First-principles data

formula & space group & case & method & average volume per atom [Å³ per atom] \\
\hline
LaLuCu$_{2}$O$_{2}$Se$_{2}$ & P4mm, #99 & (100) plane strained biaxially by +1% & PBEsol & 16.6 \\
Bi$_{3}$O$_{4}$I & P4/mmm, #123 & - & r2SCAN & 19.3 \\